DFT results

Formula	Symmetry	measured	Functional	Result
NbCoPd	Cmcm	-	DFT (r2SCAN)	resistivity times mean free path along worst axis 17.8 ×10⁻¹⁶ Ω m²
TaPt5	Cmmm	-	DFT (r2SCAN)	resistivity times mean free path along worst axis 15.9 ×10⁻¹⁶ Ω m²
tavorite lithium iron phosphate hydroxide	-	-	r²SCAN+U	electron mass (at 25° from the normal to the bc plane) 23 m_e
CaSiB	P-6m2	-	DFT (r2SCAN)	interband ε2 (3 eV) 6.8; interband ε2 (5 eV) 13
BaAu$_{6}$Bi$_{2}$	Immm	-	r²SCAN+rVV10	interband ε2 (3 eV) 13; interband ε2 (5 eV) 5.4
ZnV$_{2}$S$_{4}$	Ima2	-	DFT (r2SCAN)	elastic constant (C44) 55.2 GPa; elastic constant (C55) 40.5 GPa; elastic constant (C66) 53.2 GPa
La$_{5}$Ge$_{3}$P	P6$_{3}$/mcm	-	DFT (r2SCAN)	states at the Fermi level per eV per atom of its element (La 5d) 0.075; states at the Fermi level per eV per atom of its element (La 4f) 0.006; states at the Fermi level per eV per atom of its element (Ge 4s) 0.002; states at the Fermi level per eV per atom of its element (Ge 4p) 0.019; states at the Fermi level per eV per atom of its element (P 3p) 0.007
ZnMnAs2O7	P21/c	-	r²SCAN+U	electron density of states mass 0.35 m_e; effective density of conduction states at 300 K 5.2e+18 per cm³; distance to the next conduction band of its spin 1.86 eV; hole mass 6.3 m_e; hole density of states mass 6.5 m_e; effective density of valence states at 300 K 4.1e+20 per cm³
RbMg$_{4}$As$_{2}$P	P4/mmm	-	r²SCAN + SOC	valence spin splitting 0.00 meV; valence spin splitting coefficient α 0.00 eV Å; conduction spin splitting 0.00 meV; conduction spin splitting coefficient α 0.00 eV Å
La$_{2}$SnSi	P2$_{1}$/m	-	DFT (r2SCAN)	calculated band gap with spin-orbit coupling 0.00 eV
Rb$_{3}$LaAc$_{2}$O$_{6}$	C2/m	-	DFT (r2SCAN)	field gradient Vzz (La) 17.1 ×10²¹ V/m²; field gradient's asymmetry (La) 0.00; quadrupole coupling size (La) 85.1 MHz; highest NQR line (La) 18.2 MHz; field gradient Vzz (Ac) 46.7 ×10²¹ V/m²; field gradient's asymmetry (Ac) 0.00
NaTl$_{2}$NpS$_{4}$	P2/m	-	r²SCAN+rVV10	volume 25.3 Å³ per atom
La$_{2}$SnSi$_{2}$	P4/mbm	-	DFT (r2SCAN)	formation energy -0.76 eV per atom
RbH$_{2}$I	Pmmn	-	hybrid DFT (HSE06)	calculated least direct gap 5.59 eV; calculated band gap with spin-orbit coupling 5.31 eV; calculated least direct gap with spin-orbit coupling 5.31 eV
CsNa(BF$_{4}$)$_{2}$	R$\bar{3}$	-	hybrid DFT (HSE06)	calculated least direct gap 10.21 eV; calculated band gap with spin-orbit coupling 10.18 eV
ThMoB$_{4}$	Cmmm	density = 9.05 g/cm³ (X-ray density, X-ray diffraction)	DFT (r2SCAN)	shear modulus 193 GPa; Young's modulus 451 GPa; Poisson ratio 0.17; density 9.02 g/cm³; hydrostatic bulk modulus 226 GPa; universal anisotropy index 0.11